compound  space group  method  mean atomic volume [Å³/atom]
Ca₅Sc₃  Cmmm, No. 65  DFT (PBEsol)  32